{"formula": "RhNiCu2 (100) surface", "sg": "No. 119", "case": "5.5 Å film", "xc": "LDA", "remark": "doubtful", "work function [eV]": 5.12}